Simulation summary

orthorhombic rubidium zinc oxide (Rb₂ZnO₂) (Ibam) by r2SCAN+rVV10 → formation energy from the elements -1.47 eV per atom
orthorhombic MgCu₆Al₆ intermetallic (Immm) by DFT (r2SCAN) → formation energy from the elements -0.22 eV per atom